Simulation summary

Sb_Si at the (211) twin boundary in C11b WSi2 (solute at its minimum-energy site, area per solute 0.85 nm²) was studied in r2SCAN, where its minimum Sb-Si distance from the solute equals 2.67 angstrom, its minimum Sb-W distance from the solute equals 2.75 angstrom, its net Bader charge of the Sb solute equals 0.04 e and its Voronoi volume of the Sb solute equals 16.4 Å^3.